DFT results

With GGA-PBEsol, we obtain for monoclinic ordered Mg0.25Zn0.75Te (Pm) a mean distance from the Te site to its 4 nearest neighbours of 2.671 Å.